formula & symmetry & case & method & remark & quadrupole coupling constant eQV_zz/h for titanium-47 [MHz] \\
\hline
rutile TiO₂ & P4₂/mnm & Mo incorporated on the Ti sublattice, charge 0, spin 1, about C2h symmetry, nucleus: Ti with 6 O at 1.93 to 1.98 Å, 3.58 Å from the atom with the most spin, mean of 2 alike & PBEsol on HSE06 geometries & not checked against measurements & -10.8 \\